r2SCAN+rVV10 run on C₁₅H₁₆N₂ (No. 2) finished: conduction-band density-of-states effective mass = 2.9 m_0, effective density of states in the conduction band at 300 K = 1.2e+20 cm⁻³, energy distance from the lowest conduction band to the next = 0.09 eV, hole effective mass = 3.6 m_0, hole DOS mass mdh = 4.1 m_0, effective DOS Nv (T = 300 K) = 2.1e+20 cm⁻³
r2SCAN+rVV10 run on DyOI (No. 129) finished: conduction-band density-of-states effective mass = 5.1 m_0, effective density of states in the conduction band at 300 K = 2.9e+20 cm⁻³, energy distance from the lowest conduction band to the next = 0.00 eV, hole effective mass = 0.69 m_0, hole DOS mass mdh = 3.5 m_0, effective DOS Nv (T = 300 K) = 1.7e+20 cm⁻³
r2SCAN+rVV10 run on K₄Pr₃NpS₈ (No. 166) finished: conduction-band density-of-states effective mass = 0.45 m_0, effective density of states in the conduction band at 300 K = 7.5e+18 cm⁻³, spacing of the two lowest conduction bands in the spin channel of the CBM = 0.03 eV, energy distance to the bottom of the conduction band of opposite spin = 0.14 eV, hole effective mass = 2.3 m_0, hole DOS mass mdh = 2.9 m_0
r2SCAN meta-GGA run on beta-AgAlO₂ finished: conduction-band density-of-states effective mass = 0.39 m_0, effective density of states in the conduction band at 300 K = 6.1e+18 cm⁻³, energy distance from the lowest conduction band to the next = 3.32 eV, hole effective mass = 3.3 m_0, hole DOS mass mdh = 5.2 m_0, effective DOS Nv (T = 300 K) = 3e+20 cm⁻³
r2SCAN+rVV10 run on Sr₃SiH₂ (No. 63) finished: conduction-band density-of-states effective mass = 0.36 m_0, effective density of states in the conduction band at 300 K = 5.5e+18 cm⁻³, energy distance from the lowest conduction band to the next = 0.66 eV, hole effective mass = 1.2 m_0, hole DOS mass mdh = 1.8 m_0, effective DOS Nv (T = 300 K) = 5.9e+19 cm⁻³
r2SCAN meta-GGA run on CaAuF₄ (No. 140) finished: conduction-band density-of-states effective mass = 31 m_0, effective density of states in the conduction band at 300 K = 4.4e+21 cm⁻³, spacing of the two lowest conduction bands in the spin channel of the CBM = 0.00 eV, hole DOS mass mdh = 27 m_0, effective DOS Nv (T = 300 K) = 3.5e+21 cm⁻³, E(VB) − E(VB−1) in the spin channel of the valence-band maximum = 0.00 eV
r2SCAN meta-GGA run on NaGeSbO₅ (No. 15) finished: conduction-band density-of-states effective mass = 0.38 m_0, effective density of states in the conduction band at 300 K = 5.8e+18 cm⁻³, energy distance from the lowest conduction band to the next = 2.86 eV, hole effective mass = 3.2 m_0, hole DOS mass mdh = 3.6 m_0, effective DOS Nv (T = 300 K) = 1.7e+20 cm⁻³
r2SCAN meta-GGA run on Sm(SeO3)Cl (Pnma) finished: conduction-band density-of-states effective mass = 15 m_0, effective density of states in the conduction band at 300 K = 1.4e+21 cm⁻³, energy distance from the lowest conduction band to the next = 0.00 eV, hole effective mass = 5.7 m_0, hole DOS mass mdh = 8.7 m_0, effective DOS Nv (T = 300 K) = 6.4e+20 cm⁻³
r2SCAN meta-GGA run on Ac₆PuO₁₂ (No. 148) finished: conduction-band density-of-states effective mass = 15 m_0, effective density of states in the conduction band at 300 K = 1.4e+21 cm⁻³, spacing of the two lowest conduction bands in the spin channel of the CBM = 0.00 eV, energy distance to the bottom of the conduction band of opposite spin = 0.62 eV, hole effective mass = 22 m_0, hole DOS mass mdh = 7.5 m_0
r2SCAN+U run on LaUCl6 (P-6) finished: conduction-band density-of-states effective mass = 22 m_0, effective density of states in the conduction band at 300 K = 2.6e+21 cm⁻³, spacing of the two lowest conduction bands in the spin channel of the CBM = 0.00 eV, hole DOS mass mdh = 18 m_0, effective DOS Nv (T = 300 K) = 2e+21 cm⁻³, E(VB) − E(VB−1) in the spin channel of the valence-band maximum = 0.06 eV
r2SCAN+U+rVV10 run on RbCaFe₂Br₈ (No. 2) finished: conduction-band density-of-states effective mass = 15 m_0, effective density of states in the conduction band at 300 K = 1.4e+21 cm⁻³, spacing of the two lowest conduction bands in the spin channel of the CBM = 0.00 eV, hole effective mass = 33 m_0, hole DOS mass mdh = 8.3 m_0, effective DOS Nv (T = 300 K) = 6e+20 cm⁻³
r2SCAN+U+rVV10 run on TlMnInI₄ (No. 11) finished: conduction-band density-of-states effective mass = 0.96 m_0, effective density of states in the conduction band at 300 K = 2.3e+19 cm⁻³, spacing of the two lowest conduction bands in the spin channel of the CBM = 0.07 eV, hole effective mass = 0.70 m_0, hole DOS mass mdh = 0.78 m_0, effective DOS Nv (T = 300 K) = 1.7e+19 cm⁻³